[r²SCAN+rVV10] Pa2O2SeS2 (R-3m): formation energy from the elements = -2.58 eV atom⁻¹
[r2SCAN] cubic Laves phase Co₂Ti: plasma frequency ωp = 3.20 eV, Fermi velocity vF (rms) = 2.66 ×10⁵ m/s, ρ0λ product = 14.4 ×10⁻¹⁶ Ω m², spin polarization of the current = 50 %
[r²SCAN+rVV10] tetragonal ordered CdSn₀.₅Ge₀.₅As₂ (No. 82): zz component of the As electric-field-gradient tensor in its principal axis system = -15.8 ×10²¹ V/m², asymmetry parameter η of the As EFG tensor = 0.77, absolute value of eQV_zz/h at the arsenic nucleus = 119 MHz, maximum arsenic nuclear quadrupole resonance (NQR) frequency = 65.1 MHz
[r2SCAN] tetragonal AuGa₂RhSr (No. 129): distance between the nearest rhodium and gallium atoms = 2.47 Å, distance between the nearest gold and gallium atoms = 2.64 Å, distance between the nearest strontium and rhodium atoms = 3.30 Å
[r²SCAN+rVV10] monoclinic ordered CuAlTe₁.₅S₀.₅ (No. 5): bulk modulus B = 65 GPa
[r2SCAN] tetragonal AuBe₂Pt₃ (No. 123): zz component of the Be electric-field-gradient tensor in its principal axis system = 0.00 ×10²¹ V/m²
[r²SCAN+rVV10] monoclinic Ba₂Bi₄In₂La (No. 12): avg. Bader vol. (Ba) = 31.2 Å³, avg. Bader vol. (La) = 25.1 Å³, avg. Bader vol. (In) = 27.7 Å³, avg. Bader vol. (Bi) = 46.3 Å³
[HSE06] rhombohedral AlSeSi (No. 166): calculated minimum direct band gap = 2.35 eV, calculated band-gap energy (incl. SOC) = 1.75 eV
[r²SCAN+rVV10] tetragonal BrCl₂GeITl₂ (No. 107): hole eff. mass (ab plane) = 0.13 m_0, c-axis hole mass mh,c = 3.3 m_0
[r2SCAN] Ca3ScPd4 (P4/mmm): perceptual lightness L* = 83, CIE 1976 a* coordinate = 3, CIE 1976 b* coordinate = 16, C* = 17
[r2SCAN] hexagonal CaLaNi₄Si₂ (No. 187): ⟨q_Bader⟩(Ca) = 1.40 e, ⟨q_Bader⟩(La) = 1.45 e, ⟨q_Bader⟩(Ni) = -0.63 e, ⟨q_Bader⟩(Si) = -0.16 e
[r2SCAN] orthorhombic CGe₂ScY₃ (No. 71): interband imaginary permittivity ε″ at 0.5 eV = 21, interband imaginary permittivity ε″ at 0.75 eV = 23, interband imaginary permittivity ε″ at 1 eV = 19, interband imaginary permittivity ε″ at 1.25 eV = 15, interband imaginary permittivity ε″ at 1.5 eV = 15, interband imaginary permittivity ε″ at 2 eV = 19